With PW91, we obtain for LaPtIn in P-62m (remark: doubtful: it includes the strain energy of another functional's geometry) a ΔH$_{f}$ of -1.0 eV per atom.

With SevenNet-l3i5+D3(BJ) (machine-learned potential), we obtain for La5YO9 in R3 a ΔH$_{f}$ of -3.5 eV per atom.

Calculations on Pb$_{2}$HfZrO$_{6}$ in #123 with DFT-PBE yield a ΔH$_{f}$ of -2.5 eV per atom.

With DFT-PBE, we obtain for LuTaO$_{4}$ in #166 a ΔH$_{f}$ of -3.1 eV per atom.

With DFT-PBEsol, we obtain for CuMnCl$_{4}$ in #65 a ΔH$_{f}$ of -0.8 eV per atom.

Calculations on V$_{4}$AlTe$_{8}$ in #216 with SevenNet-0 (machine-learned potential) yield a ΔH$_{f}$ of -0.4 eV per atom.

With DFT-PBEsol, we obtain for Fe$_{4}$O$_{5}$ in #63 (remark: not the ground state; doubtful: it includes the strain energy of another functional's geometry) a ΔH$_{f}$ of -1.1 eV per atom.

With PET-MAD-S 1.6 (machine-learned potential), we obtain for a sheet of Al$_{2}$SeS a ΔH$_{f}$ of -0.9 eV per atom.

Calculations on BiNbAs2Cl2 in P-6m2 with optB88-vdW yield a ΔH$_{f}$ of -0.3 eV per atom.

Calculations on ZrSe2 in Pca21 with MACE-MPA-0 (machine-learned potential) (remark: doubtful: it includes the strain energy of another functional's geometry) yield a ΔH$_{f}$ of -1.2 eV per atom.

With MACE-MPA-0 (machine-learned potential), we obtain for TaNb2P3 in Immm a ΔH$_{f}$ of -0.6 eV per atom.

Calculations on TiZrSi$_{4}$ in #38 with PET-OMat-S (machine-learned potential) yield a ΔH$_{f}$ of -0.6 eV per atom.